TASK predicts that an O vacancy near the interface of Si4O5N2 on Si(001) (4.7 Å into the amorphous Si4O5N2 from interface 1, at a site bonded to 2 Si) (remark: one site in one model; the defect moves or rebonds away from this site; its rebonding leaves an atom further out short of a bond; the same calculation in HSE06 missed its lab check) has an energy of the +1/0 charge transition level above the valence-band maximum of silicon of 0.10 eV.

HSE06 hybrid DFT predicts that Pt on Si's site near the interface of SiO2 on Si(001) (model 3) (d_int = 3.4 Å (in Si, from interface #1)) (remark: one site in one model) has an energy of the 0/-1 charge transition level above the valence-band maximum of silicon of 0.85 eV.

TASK predicts that a near-interface P–H complex (P on the Si site) in HfSiO₄/Si(001) (3.2 Å inside the Si from interface 1, where its top (001) surface meets HfSiO₄) (remark: one site in one model; a metastable level in HSE06; its depth differs with its charge; the same calculation in HSE06 missed its lab check) has an energy of the +2/+1 charge transition level above the valence-band maximum of silicon of 1.00 eV.